Computed values

Compound  Symmetry  Functional  Formation enthalpy [eV per atom]
LaLi4In  Cmmm, No. 65  SOGGA  -0.13